r²SCAN gives SbGa3P2As2 [R3m, #160] a near-Fermi-level density of states (DOS, window half-width ≈ 0.2 eV) of 0.318 states/eV per atom.
r²SCAN predicts that Pt4AuZn3 [I4/mmm, #139] has a near-Fermi-level density of states (DOS, window half-width ≈ 0.2 eV) of 0.285 states/eV per atom.
v2-sregTM gives PtCd2Ag2 [Cm] a near-Fermi-level density of states (DOS, window half-width ≈ 0.2 eV) of 0.315 states/eV per atom.
BEEF-vdW predicts that Nb5Sb [Cmmm, #65] has a near-Fermi-level density of states (DOS, window half-width ≈ 0.2 eV) of 0.870 states/eV per atom.
GGA-PBEsol gives TiTa7 [P4/mmm, #123] (under uniaxial strain of +1% in the [001] direction) a near-Fermi-level density of states (DOS, window half-width ≈ 0.2 eV) of 1.546 states/eV per atom, an energy relative to the unstrained structure of 0.815 meV atom⁻¹ and a uniaxial tensile stress (negative in compression) of 1.267 GPa.
BEEF-vdW gives Pt3AuCd4 [P4/mmm] (on the lattice of Pt3AuZn4) a near-Fermi-level density of states (DOS, window half-width ≈ 0.2 eV) of 0.229 states/eV per atom.
SCAN predicts that HfTa2C [Cmmm, #65] has a near-Fermi-level density of states (DOS, window half-width ≈ 0.2 eV) of 0.516 states/eV per atom and a mean carrier speed at the Fermi energy of 4.156 10⁵ m/s.
BLYP gives Sr2IrPtSi2 [P-4m2, #115] (under +3.6% shear between [100] and [001]) a near-Fermi-level density of states (DOS, window half-width ≈ 0.2 eV) of 0.390 states/eV per atom, an energy relative to the unstrained structure of 2.554 meV atom⁻¹ and a tangential stress of 0.896 GPa.
GGA-PBEsol predicts that CoNi5 [P4/mmm, #123] (ε_biax = +1% in the (001) plane) has a near-Fermi-level density of states (DOS, window half-width ≈ 0.2 eV) of 1.400 states/eV per atom, a spin polarisation of the electronic states near the Fermi level of -76.20 %, a largest on-site spin moment of 1.718 Bohr magnetons, an energy relative to the unstrained structure of 2.053 meV atom⁻¹ and an average in-plane normal stress (+ tensile, − compressive) of 2.959 GPa.
r²SCAN predicts that Pb2GeHgTe4 [Cmmm, #65] (lattice fixed to that of Pb2SnHgTe4) has a near-Fermi-level density of states (DOS, window half-width ≈ 0.2 eV) of 0.335 states/eV per atom.
r²SCAN predicts that Ca2IrO4 [I4/mmm, #139] has a near-Fermi-level density of states (DOS, window half-width ≈ 0.2 eV) of 0.496 states/eV per atom.
LDA+SOC gives V2PtNi3 [P4/mmm] (on the lattice of V2FeNi3) a near-Fermi-level density of states (DOS, window half-width ≈ 0.2 eV) of 1.098 states/eV per atom.
MS1 predicts that MoW2S4Se2 [P-3m1] has a near-Fermi-level density of states (DOS, window half-width ≈ 0.2 eV) of 0.378 states/eV per atom.
r²SCAN predicts that Sc2Nb2Fe2SiGe3 [Cm, #8] (ε_biax = -1.5% in the (100) plane) has a near-Fermi-level density of states (DOS, window half-width ≈ 0.2 eV) of 0.634 states/eV per atom, an energy relative to the unstrained structure of 6.170 meV atom⁻¹ and an average in-plane normal stress (+ tensile, − compressive) of -4.270 GPa.
TPSS gives RuNiCu [Imm2] (+2.4% uniaxial strain along [010]) a near-Fermi-level density of states (DOS, window half-width ≈ 0.2 eV) of 1.523 states/eV per atom and a mean carrier speed at the Fermi energy of 2.053 10⁵ m/s.
GGA-PBEsol predicts that Ti3TaCN [Amm2, #38] has a near-Fermi-level density of states (DOS, window half-width ≈ 0.2 eV) of 0.441 states/eV per atom.